Compound & Space group & System & Theory & Remark & Result \\
\hline
θ-Al$_2$O$_3$ & C2/m & defect pair of silicon at the aluminum position and an oxygen-site vacancy (Si$_{\mathrm{Al}}$–V$_{\mathrm{O}}$), charge 0, spin 1/2, on the Al site with 4 O at a mean 1.77 Å and the O site with 3 Al at a mean 1.79 Å, about C1 symmetry, nucleus: Al with 5 O at 1.87 to 2.04 Å, with the most spin & PBEsol on HSE06 geometries & - & quadrupole coupling eQVzz/h of ²⁷Al 3.00 MHz; net spin on the atom (in its Voronoi cell) 0.261 electrons \\
wurtzite AlN & P6$_3$mc & sulfur at the nitrogen position (S$_{\mathrm{N}}$), charge 0, spin 1/2, about Cs symmetry, nucleus: Al with 4 N at 1.86 to 1.90 Å, 4.99 Å from the atom with the most spin, mean of 2 alike & PBEsol on HSE06 geometries & the sign means little, as η is near 1 & quadrupole coupling eQVzz/h of ²⁷Al 2.20 MHz \\